r2SCAN predicts that the yttrium platinum phosphide Y2Pt3P (Fmmm) has an Y 4d electron count per atom (filled states) of 1.9, a DOS-weighted average of E − EF over occupied Y 4d states of -3.23 eV, a Pt 5d electron count per atom (filled states) of 8.9, a DOS-weighted average of E − EF over occupied Pt 5d states of -3.71 eV, a P 3p electron count per atom (filled states) of 3.7 and a DOS-weighted average of E − EF over occupied P 3p states of -4.39 eV.